{"formula": "amorphous In-Ga-Zn-O (In:Ga:Zn = 10:1:1)", "case": "O atom (bonded to 2 In, 1 Ga and 1 Zn at 1.88 to 2.15 Å), defect-free, melt-quenched sample 4", "xc": "r2SCAN with semicore states", "remark": "such values missed their lab check; a learned potential made the glass", "¹⁷O quadrupolar coupling constant C_Q [MHz]": 2.39}
{"formula": "monoclinic GaAl7N8", "sg": "#8", "case": "As at the N position, ordered alloy, 2a site coordinated by 3 Al and 1 Ga at an average distance of 1.91 Å", "xc": "r2SCAN with HSE06 band edges", "remark": "a charge may not be stable; an unsure finite-size correction; may be too deep; the host's gap may be too narrow", "transition level (6+/2+) above E_v [eV]": 0.16, "transition level (6+/2+) below E_c [eV]": 5.07}